PtTiF7 (I4/mmm) was studied in r2SCAN+rVV10, where its heat of formation equals -2.40 eV atom⁻¹.